First-principles data

Calculations on CaAs (P-62m) (wavelength: 633, thickness: 10) with GGA-PBEsol yield a total solar absorptance of a smooth, flat surface of 62 %, a T_vis (daylight, 10 nm thick film) of 36 %, a width of the spectral range with hyperbolic behavior of 0.00 eV and a polarization-dependent reflectance difference (633 nm) of 42 points.
Calculations on AcBiTe (I4/mmm) with r²SCAN yield a width of the spectral range with hyperbolic behavior of 1.48 eV, a CIE 1976 a,b chroma of 12, a CIE L* of 54, an a* (+ red, − green) of 8, a b* of -9 and a minimum principal-axis plasma energy ħω_p,min of 0.38 eV.
In experiments on NaF (Fm-3m), the exciton binding energy is 0.8 eV. Calculations on rock-salt NaF (Fm-3m) with the Bethe-Salpeter equation (on r2SCAN's bands) yield an E_b^BSE (lowest singlet exciton) of 1.972 eV, an energy offset ΔE of the lowest optically bright exciton from the lowest singlet state of 0.000 meV, a total oscillator strength f_tot of the first bright exciton of 10.72 per nm³ and an exciton singlet–triplet splitting of 220.7 meV.
With r2SCAN+rVV10, we obtain for Zr2Cu (I4/mcm) an E_compound − E_competing phases of 14 meV atom⁻¹ and an electronic DOS g(E_F) of 1.29 per eV per atom.
Calculations on ZrTeSe (P3m1) with rev-vdW-DF2 yield a volume per atom of 27.6 Å3/atom.
With r²SCAN, we obtain for Al2Si3C3N2 (R3m) a formation enthalpy of -0.80 eV/atom.
With r2SCAN, averaged at 300 K, we obtain for LaCuTeS (P21/c) an average hole effective mass of 0.64 m0.
Calculations on InTi4N3 (P6_3/mmc) with GGA-PBEsol yield a smallest principal plasma frequency of 1.66 eV, a free-carrier plasma frequency along the direction where it is highest of 1.87 eV, an rms group velocity of electrons at the Fermi energy of 2.34 10⁵ m/s, a resistivity scaling figure of merit ρ_0 × λ of 43.7 10⁻¹⁶ Ω m², a product of bulk resistivity and mean free path along the most favourable axis of 36.3 10⁻¹⁶ Ω m² and a highest ρλ among the transport axes of 48.7 10⁻¹⁶ Ω m².